DFT results

Calculations on CsZn2GaSe4 [I222] with DFT (PBEsol) yield a volume of 29.5 Å³/atom.
With DFT (PBEsol), we obtain for double perovskite Ba₂ScNbO₆ (at p = 16 GPa) a volume of 12.6 Å³/atom.